- AgCu6 in Immm, (110) surface, 4.2 Å film: HSE06 (remark: doubtful) density of states within about 0.2 eV of the Fermi energy 0.268 states/eV per atom
- YWC2 in Pnma, Si substituting for C (next to 2 W), 1 in 16: r2SCAN density of states within about 0.4 eV of the Fermi energy 0.305 states/eV per atom
- Pt3Ag2, (0001) film, about 12 Å thick, with Cu for the outermost Pt: HSE12s (remark: doubtful) work function 4.29 eV
- Tl₂MnSiSe₄ in I4̄2m: r2SCAN+rVV10 (remark: not the ground state) largest atomic spin magnetic moment 4.457 Bohr magnetons
- Ba2MgF6 in P-3m1: LDA calculated largest spacing between adjacent energy levels near the Fermi level 7.333 eV, calculated energy separation between the highest filled and lowest empty states 7.333 eV
- TaWCo4 in P-3m1: SevenNet-l3i5 (machine-learned potential) arithmetic mean of the Voigt and Reuss shear moduli 86.90 GPa, E_VRH 234.2 GPa, elastic tensor component C11 397.5 GPa, elastic tensor component C12 192.0 GPa, elastic tensor component C13 182.6 GPa, elastic tensor component C33 395.6 GPa
- ordered Ge₀.₅Si₀.₅O₂ in Cmmm, P dopant on an O site (next to 2 Ge and 1 Si), 1/32 substitution: PBEsol energy of substitution 8.32 eV
- CrPd₆In in P4/mmm, neutral Pd antisite on the In site, 32-atom host supercell: PBEsol mean outward relaxation of the nearest neighbours around the defect -0.018 Å, maximum displacement of a host atom from its unrelaxed position 0.025 Å
- Ra₂ZrSnO₆ in Fm3̄m, neutral Zr vacancy, 40-atom host supercell: r2SCAN+SOC (remark: doubtful: the moment doesn't fit the electron count, so bands are partly filled on this k-mesh) total spin magnetic moment of the cell 3.883 Bohr magnetons, largest atomic spin magnetic moment 0.309 Bohr magnetons, highest atom-resolved orbital moment m_L in absolute value 0.006 Bohr magnetons
- MnCo₅Ga₄ in P4/mmm: MACE-MPA-0 (machine-learned potential) (remark: without LO-TO splitting) highest Γ-point phonon frequency 264 cm-1
- ordered Zr₀.₅Ti₀.₅SSe in P2/m: HSE06+D3(BJ) calculated lowest direct bandgap 0.711 eV
- SrBi₂O₄ in C2/m, As dopant on an O site (site 3 of 4), 1/16 substitution: PBEsol (remark: doubtful: it includes the strain energy of another functional's geometry) energy of substitution 4.49 eV